DFT results

We ran PBEsol ΔSCF on r²SCAN+rVV10 geometries on a surface Mo atom (bonded to O and 10 Mo, and to F of the adsorbate; 1.2 Å below the adsorbate-free surface's top heavy atom; one of 2 alike) beside reacted HF (split into F (on Mo) and H (on Mo)) on Mo(110), with half a layer of O in threefold hollows (2×1) (coverage 0.89 per nm²) (remark: its lab check passed, but had no case like this; other products may be lower) and found that its core-level Mo 3d5/2 binding energy (from the Fermi level, calibrated to one measured line) is 228.11 eV and its core-level Mo 3d5/2 binding-energy shift (relative to the substrate's own line) is 0.22 eV.

We ran harmonic transition-state theory on r²SCAN+rVV10//rev-vdW-DF2 on AlFI2(a) → AlI2(a) + F(a) on CoAl(110)-Al/Co (remark: the same calculation in rev-vdW-DF2 missed its lab check on barriers; an adsorbate has partly split; the energy of spin polarization is rev-vdW-DF2's; the barrier may be too low, as DFT didn't follow the whole path; the slab's lower magnetic state isn't used) and found that its log10 of the forward rate constant in s⁻¹ (200 °C) is -8.3, its log10 of the forward rate constant in s⁻¹ (300 °C) is -4.5 and its log10 of the forward rate constant in s⁻¹ (400 °C) is -1.9.

We ran RPBE//r²SCAN+rVV10 on the etch step H(g) → H (on its neighbour Ge), with the surface's Ge-Ge parted (the first reaction of H• near the Ge-Ge back bond of (*Ge)2(*SiH)GeH) on Si0.5Ge0.5(100)-(2×1) with its dimer atoms each bearing one H (surface area of 1.22 nm² per cell) (remark: not checked against measurements; one random arrangement of the alloy) and found that its reaction energy (from the separated reactants to the product) is -0.96 eV.

When an inhibitor layer of butylphosphonic acid (bound by BuPO3H2 → PC4H10O3* + ½ H2) on Co(0001) (clean surface) (A = 1.47 nm² per cell) is calculated with rev-vdW-DF2//r²SCAN+rVV10 (remark: r2SCAN+rVV10 missed its lab check on layers' densities and losses), the reaction energy per added molecule (from 0 to 0.7 per nm²) is -1.34 eV, the reaction energy per added molecule (from 0.7 to 1.4 per nm²) is -2.00 eV, the reaction energy per added molecule (from 1.4 to 2 per nm²) is -2.35 eV, the reaction energy per added molecule (from 2 to 2.7 per nm²) is -1.79 eV, the reaction energy per added molecule (from 2.7 to 3.4 per nm²) is -1.45 eV and the reaction energy per added molecule (from 3.4 to 4.1 per nm²) is -1.47 eV.

When the reaction BuNH2 → C4H10N* + H* (by N-H scission; BuNH2 = butylamine) on W(110) (clean surface) (A = 1.13 nm² per cell) is calculated with r²SCAN+rVV10 (remark: not checked against measurements), the reaction energy (from the separated reactants to the adsorbed products) is -2.66 eV.

When N hopping between interstitial positions in platinum dialuminide (Fm-3m, #225) is calculated with r²SCAN+rVV10 + harmonic transition-state theory on rescaled r²SCAN geometries and vibrations (remark: not checked against measurements; a lower, broken-up form of the interstitial isn't counted), the log10 of the diffusivity in m²/s (100 °C) is -13.7, the log10 of the diffusivity in m²/s (400 °C) is -10.4, the log10 of the diffusivity in m²/s (800 °C) is -8.9, the activation energy of diffusion (Arrhenius slope at 400 °C) is 0.55 eV and the log10 of the diffusion prefactor D0 in m²/s (400 °C) is -6.3.

We ran HSE06 on near-interface oxygen vacancy in a-Al2O3/a-SiO2 (interface 2, depth 1.4 Å into a-SiO2, CN(Al) = 1, CN(Si) = 1) (remark: one site in one model; not converged with the cell's size; this method missed its lab check) and found that its transition level above valence band of amorphous Al2O3 (+2/0) is 3.05 eV, its transition level below conduction band of amorphous Al2O3 (+2/0) is 2.39 eV, its transition level above valence band of amorphous SiO2 (+2/0) is 3.53 eV and its transition level below conduction band of amorphous SiO2 (+2/0) is 3.94 eV.

When monolayer SnTe in the SnS structure (at +4% strain along the zigzag axis with the other axis held, in a form with the polar displacement turned along the zigzag axis, on the polar form's lattice) is calculated with r²SCAN+rVV10 (remark: not checked against measurements), the energy relative to the polar form is -15.74 meV per 4-atom cell.

When the gas-phase dissociative electron attachment e⁻ + GaBr3(NCMe) → GaBr3⁻ + MeCN (NCMe: acetonitrile) is calculated with PBE0-D3(BJ)//ωB97X-D3(BJ) (remark: not checked against measurements), the thermochemical threshold energy at 0 K is -1.23 eV.

When a (100)-oriented surface of barium titanium oxide (P4mm, #99) (tetragonal perovskite structure, 15.9 Å slab, relaxed in the 1×1 cell, cut between atomic planes 1.99 Å apart, with Ti and O outermost on one side and Ba and O on the other, on the side cut with Ti and O outermost, for the Ba atom 1.93 Å below the outermost atom) is calculated with r²SCAN (remark: in r2SCAN the structure is unstable, or nearly so, even before it's strained; may depend on the slab's thickness), the outward displacement from the bulk site is 0.09 Å, the lateral displacement from the bulk site is 0.02 Å, the Bader charge is 1.57 e and the shortest Ba-O distance is 2.708 Å.

When a Ga atom (bonded to 4 O; 2.86 Å from the defect) at interstitial H (charge -1; as a hydroxyl; nearest metals Ga at 2.3 Å, In at 2.5 Å, Ga at 2.6 Å, In at 2.8 Å and Ga at 2.9 Å) in amorphous oxide with a metal composition of In:Ga:Zn = 1:2:1 is calculated with LAK on r²SCAN geometries (remark: such values missed their lab check; a learned potential made the glass; it may ionize in a larger cell; metals trap two of the electrons, and in HSE06 such forms are almost never as stable as charge +1; includes a lasting rearrangement of the glass), the quadrupole coupling C_Q of ⁷¹Ga is 18.1 MHz.

When the second transition state in the aqueous cleavage of the Ge-Si bond of GeH2(SiH3)-SiH3 (a cluster model of SiGe) by F⁻ with NH4⁺ (3 further explicit waters, etchant at 1 mol/L, its parts already together, direct path with no adduct; at this point: H transfer) is calculated with B3LYP-D4/C-PCM, the Ge-Si distance (bond to the leaving group) is 4.377 Å and the magnitude of the imaginary frequency is 981 cm-1.

We ran r²SCAN on an O atom (bonded to 2 Ga and 1 Zn; to 3 Ga and 1 Zn without the defect; 3.53 Å from the defect) at interstitial H (charge -1; as a hydroxyl; nearest metals Zn at 2.4 Å, In at 2.7 Å, Ga at 2.7 Å, Zn at 2.7 Å and In at 2.8 Å) in amorphous oxide with a metal composition of In:Ga:Zn = 1:3:2 (remark: not checked against measurements; a learned potential made the glass; metals trap two of the electrons, and in HSE06 such forms are almost never as stable as charge +1; includes a lasting rearrangement of the glass; without the cell's charged background, about 0.2 eV higher per unit of positive charge; with the core hole its sign may differ) and found that its initial-state O 1s binding-energy shift (relative to its element's mean in the defect-free film) is 0.15 eV and its initial-state O 1s binding-energy shift (relative to the same atom without the defect) is 0.04 eV.

When a Zn atom (bonded to 4 O at 1.94 to 2.08 Å) (the lower in coupling of 2 such) in amorphous oxide of In and Zn in the atomic ratio 1:3 (undefected host, quenched structure no. 4) is calculated with r²SCAN with semicore states (remark: such values missed their lab check; a learned potential made the glass), the quadrupole coupling C_Q of ⁶⁷Zn is 19.8 MHz.

We ran RPBE ΔSCF on r²SCAN+rVV10 geometries on a Br atom (bonded to Si; one of 2 alike) of gaseous dibromosilane (SiH2Br2) (in the isolated-molecule limit) and found that its core-level Br 3d5/2 binding energy (from the vacuum level, calibrated to one measured line) is 76.41 eV and its core-level Br 3d5/2 binding-energy shift (relative to Br bonded to H in gaseous HBr) is -0.95 eV.

We ran r²SCAN on an O atom (bonded to 1 In, 1 Ga and 1 Zn; 3.48 Å from the defect) at interstitial H (charge -1; as a hydroxyl; nearest metals Zn at 2.4 Å, In at 2.6 Å, In at 2.6 Å, In at 2.9 Å and Zn at 3.2 Å) in low-density a-InGaZnO4 (ρ = 4.75 g/cm³) (remark: such values missed their lab check; a learned potential made the glass; it may ionize in a larger cell; metals trap two of the electrons, and in HSE06 such forms are almost never as stable as charge +1) and found that its quadrupole coupling C_Q of ¹⁷O is 6.10 MHz and its field-gradient asymmetry η is 0.55.

We ran one-shot HSE06 on r²SCAN+rVV10 orbitals and geometries on free-standing rs-MgO(110) (bulk space group Fm-3m, thickness of 10 cation layers) (2×2 lateral supercell (A = 50 Å²), top and bottom surfaces each carrying 1 NH3) (remark: not checked against measurements; sensitive to the arrangement of H; the k-mesh can miss a band edge) and found that its electron affinity (from the bulk band edge, mean of both faces) is -0.06 eV.

We ran r²SCAN+rVV10 on the reaction HfCl4 → HfCl3* + Cl* at a full inhibitor layer of aniline (bound by aniline + OH* → C6H6N* + H2O; 4.2 per nm²), less one molecule per cell, on Cu2O(100) slab with 5.6 bridge-bonded OH per nm² (native Cu oxide model) (A = 1.43 nm² per cell) (remark: not checked against measurements) and found that its reaction energy (from the separated reactants to the adsorbed products) is -1.75 eV.

When tetrakis(dimethylamido)hafnium adsorbed on a full inhibitor layer of 1-octanethiol (bound by OctSH → C8H17S* + ½ H2; 6.1 per nm²) on Cu(111) (clean surface) (A = 1.48 nm² per cell) is calculated with transition-state theory on optB88-vdW//r²SCAN+rVV10 (remark: not checked against measurements; with estimated vibrations), the log10 of the rate constant of molecular desorption in s⁻¹ (150 °C) is 11.8.

We ran scalar-relativistic PBE0 on a pair of neutral V and Bi atoms in vacuum (lowest state found, impact parameter b = 0, vs. Ecm) (remark: not checked against measurements) and found that its distance of closest approach (at 1000 eV) is 0.657 Å and its distance of closest approach (at 3000 eV) is 0.4706 Å.

When F interstitial at the (111) ISF in ruthenium metal (Fm-3m, #225) (most favorable bulk site taken as the zero of energy) is calculated with RPBE on rescaled r²SCAN geometries (VASP) (remark: not checked against measurements), the site energy (2.7 Å from the fault's middle, beside 4 Ru) is 0.237 eV and the site energy (4.8 Å from the fault's middle, beside 4 Ru) is -0.016 eV.

We ran r²SCAN+rVV10//rev-vdW-DF2 on solid Ni(C6H14PSe2)2 (C6H14PSe2 has SMILES CC(C)P(=[Se])([Se-])C(C)C) (molecular crystal, space group P21/c, Z = 2 in the primitive cell) (remark: the same calculation in rev-vdW-DF2 missed its lab check on differences between like compounds; melting and decomposition are ignored; a very soft mode may overstate the entropy and pressure) and found that its log10 of the vapor pressure in Pa (25 °C) is -10.0, its log10 of the vapor pressure in Pa (200 °C) is 0.7, its log10 of the vapor pressure in Pa (250 °C) is 2.4, its log10 of the vapor pressure in Pa (300 °C) is 3.9 and its sublimation temperature at a vapor pressure of 1 Torr is 513 K.

We ran a collision-limit estimate on ωB97M(2)//PBE0-D3(BJ) on the gas-phase reaction [Be(NEtMe)2]2 → 2 Be(NEtMe)2 (remark: not checked against measurements) and found that its log10 of an upper bound on the high-pressure rate constant in s⁻¹ (200 °C) is -2.8, its log10 of an upper bound on the high-pressure rate constant in s⁻¹ (300 °C) is 1.3 and its log10 of an upper bound on the high-pressure rate constant in s⁻¹ (400 °C) is 4.3.

We ran rev-vdW-DF2 on CH3C(C)CH(ads) → CH3CC(ads) + CH(ads) on Mo3Si(110) with Si termination (remark: not checked against measurements) and found that its reaction energy (each species adsorbed separately) is 1.04 eV.